Calculated properties

Nb₄V (space group R3̄m), same cell size and shape as VMo₄
functional: vdW-DF
density of states within about 0.2 eV of the Fermi energy: 1.484 states/eV per atom

Ag₂ZnPt (space group P6̄m2)
functional: SOGGA
density of states within about 0.2 eV of the Fermi energy: 0.351 states/eV per atom
mean carrier speed at the Fermi energy: 8.554 10⁵ m/s
intraband plasma frequency ωp (isotropic average): 6.984 eV
ωp (basal plane): 7.644 eV
c-axis Drude plasma frequency: 5.428 eV
orientation-averaged ρλ product: 9.462 10⁻¹⁶ Ω m²

WSi (space group P4/nmm), +1% uniaxial strain parallel to [100]
functional: r2SCAN
density of states within about 0.2 eV of the Fermi energy: 0.237 states/eV per atom
mean carrier speed at the Fermi energy: 4.877 10⁵ m/s
strain energy: 1.293 meV/atom
σ (uniaxial, tension positive): 2.839 GPa

NiLaGe₂ (space group R3̄m)
functional: r2SCAN
density of states within about 0.2 eV of the Fermi energy: 0.330 states/eV per atom
mean carrier speed at the Fermi energy: 5.704 10⁵ m/s
intraband plasma frequency ωp (isotropic average): 3.997 eV
ωp (basal plane): 4.047 eV
c-axis Drude plasma frequency: 3.894 eV
orientation-averaged ρλ product: 19.47 10⁻¹⁶ Ω m²

ZrNbAl6 (space group Cmmm)
functional: HSE06
density of states within about 0.2 eV of the Fermi energy: 0.213 states/eV per atom

Mo₂NbSe₂Te₄ (space group P3m1), pressurized to 4.5 GPa
functional: vdW-DF3-opt1
density of states within about 0.2 eV of the Fermi energy: 0.398 states/eV per atom

titanium(IV) telluride (TiTe₂) (space group P6₃mc), +1.5% (0001) biaxial strain
functional: r2SCAN
density of states within about 0.2 eV of the Fermi energy: 0.443 states/eV per atom

NiPt₂Co (space group P4/mmm)
functional: HISS
density of states within about 0.2 eV of the Fermi energy: 0.399 states/eV per atom
spin polarization near EF: -53.07 %
largest on-site spin moment: 2.383 Bohr magnetons

Ba₂Ag₂AsBi (space group P6̄m2)
functional: HSE06
density of states within about 0.2 eV of the Fermi energy: 0.009 states/eV per atom
VRH shear modulus G: 26.48 GPa
VRH Young's modulus: 65.42 GPa
C11: 95.12 GPa
C12: 33.86 GPa
C13: 19.65 GPa

LiZrRuAs (space group F-43m), on the lattice of LiZrRuSb
functional: PBEsol
density of states within about 0.2 eV of the Fermi energy: 0.077 states/eV per atom

ZrSiCSn (space group P3m1)
functional: HSE06
density of states within about 0.2 eV of the Fermi energy: 0.386 states/eV per atom
mean carrier speed at the Fermi energy: 3.516 10⁵ m/s

MnTa₅ (space group P4/mmm)
functional: HSEsol
density of states within about 0.2 eV of the Fermi energy: 0.694 states/eV per atom

PtRu3 (space group Pm-3m)
functional: HSE06
density of states within about 0.2 eV of the Fermi energy: 0.759 states/eV per atom
mean carrier speed at the Fermi energy: 7.369 10⁵ m/s

rock salt scandium monoselenide, +2% equibiaxial strain in (001), other strain components zero
functional: WC
density of states within about 0.2 eV of the Fermi energy: 0.674 states/eV per atom
mean carrier speed at the Fermi energy: 6.026 10⁵ m/s

Cu₃YP (space group P4mm)
functional: rSCAN
density of states within about 0.2 eV of the Fermi energy: 0.330 states/eV per atom

ZrTi2MoGe2 (space group P4mm)
functional: PBEsol
density of states within about 0.2 eV of the Fermi energy: 0.639 states/eV per atom
VRH shear modulus G: 72.01 GPa
VRH Young's modulus: 187.8 GPa
C11: 215.6 GPa
C12: 151.5 GPa
C13: 99.54 GPa

In2NAs (space group R3m), on the lattice of In2NP
functional: PBEsol
density of states within about 0.2 eV of the Fermi energy: 0.167 states/eV per atom
mean carrier speed at the Fermi energy: 3.863 10⁵ m/s
intraband plasma frequency ωp (isotropic average): 2.056 eV
ωp (basal plane): 2.289 eV
c-axis Drude plasma frequency: 1.485 eV
orientation-averaged ρλ product: 52.40 10⁻¹⁶ Ω m²

Ga₂Zn₂ScSr (space group P3̄m1)
functional: LDA
density of states within about 0.2 eV of the Fermi energy: 0.413 states/eV per atom

niobium(II) oxide (NbO) (space group P6̄m2)
functional: HSE06
density of states within about 0.2 eV of the Fermi energy: 0.382 states/eV per atom
mean carrier speed at the Fermi energy: 7.716 10⁵ m/s

Al₄Li₃Sr₂Si (space group P4̄m2), same cell size and shape as Sr₂Zn₃Al₄Si
functional: PBEsol
density of states within about 0.2 eV of the Fermi energy: 0.450 states/eV per atom

Ru₂LaSi₂N (space group I4/mmm), +3% uniaxial strain parallel to [110]
functional: r2SCAN
density of states within about 0.2 eV of the Fermi energy: 0.201 states/eV per atom
strain energy: 8.034 meV/atom
σ (uniaxial, tension positive): 5.510 GPa

AgInTe2 (space group R3m)
functional: r2SCAN
density of states within about 0.2 eV of the Fermi energy: 0.131 states/eV per atom

Ru₂SrGeAs (space group I4mm)
functional: r2SCAN+SOC
density of states within about 0.2 eV of the Fermi energy: 0.482 states/eV per atom

L12 Rh₃Ta, applied [110]–[001] shear of +6.75%
functional: rSCAN
density of states within about 0.2 eV of the Fermi energy: 0.529 states/eV per atom
mean carrier speed at the Fermi energy: 5.348 10⁵ m/s
strain energy: 41.43 meV/atom
shear component of the stress tensor: 13.31 GPa

CSi₃ (space group P6̄m2)
functional: SCAN
density of states within about 0.2 eV of the Fermi energy: 0.130 states/eV per atom

V5Ag (space group Cmmm)
functional: PBEsol
density of states within about 0.2 eV of the Fermi energy: 0.942 states/eV per atom
VRH shear modulus G: 68.21 GPa
VRH Young's modulus: 182.2 GPa
Poisson's ratio (Hill): 0.335
longitudinal sound speed in the polycrystalline material: 6.097 km/s
S-wave velocity of the polycrystalline material: 3.036 km/s

Y2AlSi2 (space group Immm), +1% biaxial strain in the (001) plane, other dimensions held
functional: PBEsol
density of states within about 0.2 eV of the Fermi energy: 0.497 states/eV per atom
strain energy: 2.614 meV/atom
average in-plane stress (σxx + σyy)/2 (tensile > 0): 2.079 GPa

Cu₃Ba₂S₅ (space group Cmmm), +2% (001) biaxial strain
functional: r2SCAN
density of states within about 0.2 eV of the Fermi energy: 0.342 states/eV per atom
strain energy: 9.293 meV/atom
average in-plane stress (σxx + σyy)/2 (tensile > 0): 2.978 GPa

AgLaMgY (space group F4̄3m)
functional: PBEsol
density of states within about 0.2 eV of the Fermi energy: 1.250 states/eV per atom
mean carrier speed at the Fermi energy: 2.467 10⁵ m/s
VRH shear modulus G: 17.79 GPa
VRH Young's modulus: 47.75 GPa
C11: 61.12 GPa
C12: 45.08 GPa

PbPdPt (space group C2/m)
functional: HSE06
density of states within about 0.2 eV of the Fermi energy: 0.335 states/eV per atom
VRH shear modulus G: 29.29 GPa
VRH Young's modulus: 81.62 GPa
Poisson's ratio (Hill): 0.394
longitudinal sound speed in the polycrystalline material: 3.282 km/s
S-wave velocity of the polycrystalline material: 1.376 km/s

GaIr₂Mg (space group P4/mmm)
functional: BLYP
density of states within about 0.2 eV of the Fermi energy: 0.256 states/eV per atom

Pt₂Ti (space group I4/mmm)
functional: HISS
density of states within about 0.2 eV of the Fermi energy: 0.339 states/eV per atom
mean carrier speed at the Fermi energy: 4.363 10⁵ m/s